DFT results

1. ordered ScSe0.8S0.2 (space group I4/m, #87), neutral S-on-Se antisite, 30-atom cell, from the pure elements: DFT-LDA (remark: doubtful: it includes the strain energy of another functional's geometry) E_form -0.6 eV
2. Pd2 Sn1 Y1 (space group Fm-3m, #225): r2SCAN meta-GGA E_f -0.9 eV/atom
3. S1 Zn1 (space group Cm, #8), Ru-on-Zn substitution (site 3 of 5), 1 in 15: DFT-LDA (remark: doubtful: a missing or small moment may come from starting with too little spin, or none) total spin magnetic moment of the cell 2 μ_B, highest spin magnetic moment among all atomic sites 1.130 μ_B
4. Ni1 P1 Ta4(1 0 1) surface (space group P4/mcc, #124), 7.6 Å film: DFT-LDA E_vac − E_F 4.1 eV
5. Ir8 Mn1 Re1 (space group P4/m, #83): LAK (remark: doubtful: it includes the strain energy of another functional's geometry) E_f -0.1 eV/atom
6. Al1 Mo1 W6 (space group C2/m, #12): r2SCAN meta-GGA density of states within about 0.4 eV of the Fermi energy 0.521 states/eV per atom
7. O3 Ti1 V1 (space group R3c, #161), neutral Ti vacancy, 40-atom cell: DFT (PBEsol) (remark: doubtful: the moment doesn't fit the electron count, so bands are partly filled on this k-mesh) theoretical energy gap between occupied and unoccupied states 0.000 eV
8. Al1 Cr1 Cu1(1 0 0) surface (space group P4/nmm, #129), 8.8 Å film: r2SCAN+rVV10 surface energy 2.7 J/m^2